DFT results

crystal; symmetry; measured; functional; remark; result
RbNiO2; I-42d; -; r²SCAN+U; -; "site magnetic moment (max.) 1.80 μB; magnetic polarization J 0.00 T; magnetic energy difference ΔE = E_other − EFM (lowest-energy other order) -217 meV per magnetic atom"
LiLa2IrO6; P21/c; -; r²SCAN; -; "site magnetic moment (max.) 0.80 μB; magnetic polarization J 0.00 T; magnetic energy difference ΔE = E_other − EFM (lowest-energy other order) -2 meV per magnetic atom"
MoReCl7 (molybdenum rhenium chloride); No. 1; -; r²SCAN+U; -; "site magnetic moment (max.) 1.99 μB; magnetic polarization J 0.00 T"
Mn3KAsTe2; No. 71; -; r²SCAN; -; "site magnetic moment (max.) 4.06 μB; magnetic polarization J 0.00 T; magnetic energy difference ΔE = E_other − EFM (lowest-energy other order) -376 meV per magnetic atom"
VFeAs2; P21/m; -; r²SCAN; -; "site magnetic moment (max.) 2.58 μB; magnetic polarization J 0.00 T; magnitude of the spin polarization at the Fermi level 0.0 %; magnetic energy difference ΔE = E_other − EFM (lowest-energy other order) -75 meV per magnetic atom"
La2MnGaO6 (lanthanum manganese gallium oxide); No. 14; -; GGA-PBE; -; "site magnetic moment (max.) 3.13 μB; magnetic polarization J 0.00 T; magnetic energy difference ΔE = E_other − EFM (lowest-energy other order) -2 meV per magnetic atom"
EuF2 (europium fluoride); No. 225; -; r²SCAN; the magnetic order is undecided; "site magnetic moment (max.) 6.78 μB; magnetic polarization J 1.67 T; magnetic energy difference ΔE = E_other − EFM (lowest-energy other order) 1 meV per magnetic atom"
Mn2HF3; Amm2; -; r²SCAN+U; -; "site magnetic moment (max.) 4.07 μB; magnetic polarization J 0.00 T; magnetic energy difference ΔE = E_other − EFM (lowest-energy other order) -29 meV per magnetic atom"
USbN; No. 129; -; r²SCAN; the magnetic order is undecided; "site magnetic moment (max.) 1.60 μB; magnetic polarization J 0.00 T; magnitude of the spin polarization at the Fermi level 0.0 %; magnetic energy difference ΔE = E_other − EFM (lowest-energy other order) -2 meV per magnetic atom"
Cr3O4 (chromium oxide); No. 71; -; r²SCAN; -; "site magnetic moment (max.) 2.57 μB; magnetic polarization J 0.00 T; magnitude of the spin polarization at the Fermi level 0.0 %; magnetic energy difference ΔE = E_other − EFM (lowest-energy other order) -125 meV per magnetic atom"
CeMnC (cerium manganese carbide); No. 131; -; r²SCAN; -; "site magnetic moment (max.) 2.85 μB; magnetic polarization J 0.00 T; magnitude of the spin polarization at the Fermi level 0.0 %"
BaMnIrO6 (barium manganese iridium oxide); No. 149; -; r²SCAN; -; "site magnetic moment (max.) 2.40 μB; magnetic polarization J 0.00 T"
Gd2Y3P4 (gadolinium yttrium phosphide); No. 12; -; GGA-PBE; -; "site magnetic moment (max.) 6.96 μB; magnetic polarization J 0.00 T; magnitude of the spin polarization at the Fermi level 0.0 %; magnetic energy difference ΔE = E_other − EFM (lowest-energy other order) -10 meV per magnetic atom"
PmNiO3 (promethium nickel oxide); No. 11; -; r²SCAN+U; 4f moments left out; "site magnetic moment (max.) 1.06 μB; magnetic polarization J 0.00 T; magnetic energy difference ΔE = E_other − EFM (lowest-energy other order) -7 meV per magnetic atom"
Cr2Ta4O13; C2/m; -; GGA-PBE; -; "site magnetic moment (max.) 2.26 μB; magnetic polarization J 0.00 T; magnetic energy difference ΔE = E_other − EFM (lowest-energy other order) -3 meV per magnetic atom"
Ca2Fe2O5; Ima2; Ca2Fe2O5 (Pnma): ordered moment = 4.5 μB (for Fe, 4.2 K); GGA-PBE; -; "site magnetic moment (max.) 3.46 μB; magnetic polarization J 0.00 T; magnetic energy difference ΔE = E_other − EFM (lowest-energy other order) -246 meV per magnetic atom"
MgMn2As2 (magnesium manganese arsenide); No. 164; -; HSE; -; "site magnetic moment (max.) 4.26 μB; magnetic polarization J 0.00 T"
Sc3TiCu2Si3 (scandium titanium copper silicide); No. 38; -; r²SCAN; -; "site magnetic moment (max.) 1.16 μB; magnetic polarization J 0.23 T; magnitude of the spin polarization at the Fermi level 1 %; magnetic energy difference ΔE = E_other − EFM (lowest-energy other order) 34 meV per magnetic atom"
Fe12GaN4 (iron gallium nitride); No. 204; -; r²SCAN; -; "site magnetic moment (max.) 2.63 μB; magnetic polarization J 0.70 T; magnitude of the spin polarization at the Fermi level 49 %; magnetic energy difference ΔE = E_other − EFM (lowest-energy other order) -44 meV per magnetic atom"
CoBe2Al intermetallic; No. 225; -; r²SCAN; the magnetic order is undecided; "site magnetic moment (max.) 0.40 μB; magnetic polarization J 0.00 T; magnitude of the spin polarization at the Fermi level 0.0 %; magnetic energy difference ΔE = E_other − EFM (lowest-energy other order) -2.3 meV per magnetic atom"
FePd; I41/amd; "FePd (L1_0, P4/mmm): saturation magnetisation = 1.38 T; FePd (P4/mmm): ordered moment = 2.9 μB (for Fe, neutron diffraction)"; r²SCAN; -; "site magnetic moment (max.) 3.27 μB; magnetic polarization J 1.49 T; magnitude of the spin polarization at the Fermi level 75 %; magnetic energy difference ΔE = E_other − EFM (lowest-energy other order) 85 meV per magnetic atom"
Co2SeS3; No. 4; -; r²SCAN; -; "site magnetic moment (max.) 1.16 μB; magnetic polarization J 0.26 T; magnitude of the spin polarization at the Fermi level 100 %; magnetic energy difference ΔE = E_other − EFM (lowest-energy other order) 44 meV per magnetic atom"
C14 Laves phase Co2Ta; -; -; r²SCAN; -; "site magnetic moment (max.) 1.70 μB; magnetic polarization J 0.96 T; magnitude of the spin polarization at the Fermi level 10 %; magnetic energy difference ΔE = E_other − EFM (lowest-energy other order) 2 meV per magnetic atom"
Co2AsO4F; No. 141; -; r²SCAN+rVV10; -; "site magnetic moment (max.) 2.56 μB; magnetic polarization J 0.00 T; magnetic energy difference ΔE = E_other − EFM (lowest-energy other order) -17 meV per magnetic atom"
ThCo3Zn2 intermetallic; No. 191; -; r²SCAN; -; "site magnetic moment (max.) 1.75 μB; magnetic polarization J 0.00 T; magnitude of the spin polarization at the Fermi level 0.0 %; magnetic energy difference ΔE = E_other − EFM (lowest-energy other order) -9 meV per magnetic atom"
Cs2MgNiH6 (cesium magnesium nickel hydride); No. 139; -; r²SCAN+rVV10; -; "site magnetic moment (max.) 1.23 μB; magnetic polarization J 0.00 T; magnetic energy difference ΔE = E_other − EFM (lowest-energy other order) -128 meV per magnetic atom"
KOsO2F2; C2221; -; r²SCAN+rVV10; -; "site magnetic moment (max.) 0.89 μB; magnetic polarization J 0.00 T; magnetic energy difference ΔE = E_other − EFM (lowest-energy other order) -111 meV per magnetic atom"
KFeCl4 (potassium iron chloride); No. 82; -; r²SCAN+U; the magnetic order is undecided; "site magnetic moment (max.) 3.90 μB; magnetic polarization J 0.33 T; magnetic energy difference ΔE = E_other − EFM (lowest-energy other order) 0.0 meV per magnetic atom"
AgGdCuI5 (silver gadolinium copper iodide); No. 9; -; r²SCAN; the magnetic order is undecided; "site magnetic moment (max.) 7.00 μB; magnetic polarization J 0.28 T; magnetic energy difference ΔE = E_other − EFM (lowest-energy other order) 0.0 meV per magnetic atom"
KCuF4 (potassium copper fluoride); No. 12; -; r²SCAN; -; "site magnetic moment (max.) 1.23 μB; magnetic polarization J 0.27 T"
Ca2Mn2Si2C; C2/m; -; r²SCAN; -; "site magnetic moment (max.) 2.41 μB; magnetic polarization J 0.00 T; magnitude of the spin polarization at the Fermi level 0.0 %; magnetic energy difference ΔE = E_other − EFM (lowest-energy other order) -132 meV per magnetic atom"
Tl3CoF6 (thallium cobalt fluoride); No. 166; -; r²SCAN+U; -; "site magnetic moment (max.) 3.13 μB; magnetic polarization J 0.00 T"